When a free-standing (111) film of 5 cation layers cut from monoclinic (P21/c) Hf0.5Zr0.5O2 (Hf and Zr in alternate planes, at -1.5% biaxial strain, bare) is calculated with r2SCAN+rVV10 (remark: not checked against measurements), the mean cation–O bond length for 2-coordinate O on the lower-vacuum-level side is 1.99 Å, the average Bader charge of O bonded to 2 cations at the surface with the lower vacuum level is -1.26 e, the mean cation–O bond length for 3-coordinate O on the lower-vacuum-level side is 2.13 Å, the average Bader charge of O bonded to 3 cations at the surface with the lower vacuum level is -1.33 e, the mean cation–O bond length for 4-coordinate O on the lower-vacuum-level side is 2.19 Å and the average Bader charge of O bonded to 4 cations at the surface with the lower vacuum level is -1.35 e.